Calculated properties

At the HISS level, Si on Ga's site near the interface of amorphous Al2O3 on amorphous InGaZnO4 (0.3 Å into the amorphous InGaZnO4 from interface 2, at a site bonded to 5 O) (remark: one site in one model; involves a charge at which the stack's own anions bond to each other; not converged with the cell's size; an unsure charge correction; the same calculation in HSE06 missed its lab check) shows a defect level (+3/+1) above E_V of a-InGaZnO₄ of 1.63 eV.
At the TASK level, an O vacancy with extra NH, near the a-SiO₂/a-InGaZnO₄ interface (0.7 Å from interface 2 on the amorphous InGaZnO₄ side) (remark: one site in one model; one charge is only metastable; the glass itself may hold the carrier; the passivant doesn't stay bonded at the defect; the same calculation in HSE06 missed its lab check) shows a defect level (+1/0) above E_V of a-InGaZnO₄ of -0.16 eV.
According to HISS, V_O–S complex near the a-HfO₂/a-InGaZnO₄ interface (0.0 Å from interface 1 on the amorphous HfO₂ side) (remark: one site in one model; a metastable level in HSE06; the glass itself may hold the carrier; the passivant doesn't stay bonded at the defect; the defect moves or rebonds away from this site; includes a wider rearrangement of the stack; the same calculation in HSE06 missed its lab check) has a defect level (+6/+5) above E_V of a-InGaZnO₄ of 3.46 eV.